Simulation summary

With r2SCAN, we obtain for a neutral B interstitial in Au2InGa2 (P63/mmc) (30-atom cell) a largest shift of a host atom of 0.732 Å.
With rev-vdW-DF2, we obtain for TiSnSSe3 (Pm) a volume of 24 Å³ per atom.
With PBE, we obtain for B on the C site (B_{C}) in WMoC2 (tungsten molybdenum carbide) (P-3m1, #164) (1 of 18 replaced) (remark: doubtful: it includes the strain energy of another functional's geometry) a substitution energy of 0.2 eV.
Calculations on the neutral As vacancy (V_{As}) (site 1 of 2) in Al3PAs2 (Cc, #9) (36-atom simulation cell, with respect to the elemental phases) with PBEsol yield a formation energy of 3.9 eV.
Calculations on Al on the Zn site (Al_{Zn}) (site 5 of 6) in Zn6S4SeTe (P3m1, #156) (doped with 16.7% aluminum) with HSEsol (remark: doubtful) yield a net spin moment of the cell of 0.375 μB and a largest spin moment on one atom of 0.094 μB.
Calculations on a neutral N antisite on the Al site (N_{Al}) in AlN (aluminum nitride) (36-atom host supercell) with HSE06@PBE yield a calculated gap between filled and empty levels of 2.069 eV.
With WC, we obtain for β-CoGa a density of states within about 0.2 eV of the Fermi level of 0.651 states/eV per atom and a mean Fermi velocity of 2.513 10⁵ m/s.
With PBE+D3(BJ), we obtain for InGa3Se2S2 (Pm) a mean spacing of the layers of 7.982 Å.